First-principles data

[r²SCAN] a-InGaZnO4 at a low density of 5.24 g/cm³, Zn atom (bonded to 4 O; 3.36 Å from the defect) at an O vacancy holding one H (charge -1; as H on metal; the missing O was bonded to 1 In, 1 Ga and 1 Zn; nearest metals Zn at 1.5 Å, Ga at 1.9 Å, In at 2.2 Å, Zn at 2.7 Å and In at 3.1 Å) (remark: such values missed their lab check; a learned potential made the glass; metals trap two of the electrons, and in HSE06 such forms are almost never as stable as charge +1; the sign means little, as η is near 1): ⁶⁷Zn quadrupole coupling C_Q (eQV_zz/h) = 17.2 MHz, quadrupolar asymmetry parameter η_Q = 0.98
[r²SCAN] amorphous indium gallium zinc oxide with an atomic ratio of In:Ga:Zn = 3:1:2, Zn atom (bonded to 4 O; 2.92 Å from the defect) at an O vacancy (charge +2; the missing O was bonded to 1 In, 1 Ga and 2 Zn; nearest metals Ga at 1.9 Å, In at 2.4 Å, Zn at 2.4 Å, Zn at 2.9 Å and Zn at 3.0 Å) (remark: such values missed their lab check; a learned potential made the glass; includes a lasting rearrangement of the glass): ⁶⁷Zn quadrupole coupling C_Q (eQV_zz/h) = 15.2 MHz, quadrupolar asymmetry parameter η_Q = 0.42
[r²SCAN] amorphous In-Ga-Zn oxide (In:Ga:Zn = 1:1:2), Zn atom (bonded to 4 O; 3.18 Å from the defect) at interstitial H (charge -1; as a hydroxyl; nearest metals Zn at 2.5 Å, In at 2.6 Å, Zn at 2.6 Å, Zn at 2.9 Å and Zn at 3.0 Å) (remark: such values missed their lab check; a learned potential made the glass; it may ionize in a larger cell; metals trap two of the electrons, and in HSE06 such forms are almost never as stable as charge +1; includes a lasting rearrangement of the glass; the sign means little, as η is near 1): ⁶⁷Zn quadrupole coupling C_Q (eQV_zz/h) = -15.8 MHz, quadrupolar asymmetry parameter η_Q = 0.98
[HSE06 on r2SCAN geometries] amorphous indium gallium zinc oxide with an atomic ratio of In:Ga:Zn = 5:1:6, Zn atom (bonded to 5 O; 3.49 Å from the defect) at an O vacancy holding one H (charge +1; as H on metal; the missing O was bonded to 1 In, 1 Ga and 2 Zn; nearest metals Zn at 1.9 Å, In at 2.0 Å, Ga at 2.9 Å, Zn at 3.5 Å and Zn at 3.6 Å) (remark: such values missed their lab check; a learned potential made the glass; includes a lasting rearrangement of the glass): ⁶⁷Zn quadrupole coupling C_Q (eQV_zz/h) = 14.1 MHz
[HSE06 on r2SCAN geometries] amorphous In-Ga-Zn oxide (In:Ga:Zn = 1:3:6), Zn atom (bonded to 4 O; 3.13 Å from the defect) at an O vacancy holding one H (charge +1; as H on metal; the missing O was bonded to 2 Ga and 2 Zn; nearest metals Ga at 1.9 Å, Zn at 2.1 Å, Zn at 2.5 Å, Ga at 3.0 Å and Zn at 3.1 Å) (remark: such values missed their lab check; a learned potential made the glass): ⁶⁷Zn quadrupole coupling C_Q (eQV_zz/h) = -26.7 MHz
[HSE06 on r2SCAN geometries] amorphous indium gallium zinc oxide with an atomic ratio of In:Ga:Zn = 2:2:1, Zn atom (bonded to 5 O; 3.27 Å from the defect) at interstitial H (charge -1; as H on metal; nearest metals Ga at 1.6 Å, In at 2.5 Å, Zn at 3.3 Å, Zn at 3.3 Å and In at 3.3 Å) (remark: such values missed their lab check; a learned potential made the glass; usually not the lowest form at this charge): ⁶⁷Zn quadrupole coupling C_Q (eQV_zz/h) = -17.9 MHz
[LAK on r2SCAN geometries] amorphous indium gallium zinc oxide with an atomic ratio of In:Ga:Zn = 5:1:3, Zn atom (bonded to 5 O; 3.35 Å from the defect) at interstitial H (charge -1; as H on metal; nearest metals In at 1.8 Å, In at 2.1 Å, Zn at 2.3 Å, In at 3.2 Å and In at 3.3 Å) (remark: such values missed their lab check; a learned potential made the glass; usually not the lowest form at this charge; includes a lasting rearrangement of the glass): ⁶⁷Zn quadrupole coupling C_Q (eQV_zz/h) = 10.1 MHz
[LAK on r2SCAN geometries] amorphous indium gallium zinc oxide with an atomic ratio of In:Ga:Zn = 4:2:3, Zn atom (bonded to 5 O at 1.97 to 2.50 Å), melt-quench model no. 6, without defects (remark: such values missed their lab check; a learned potential made the glass): ⁶⁷Zn quadrupole coupling C_Q (eQV_zz/h) = 32.0 MHz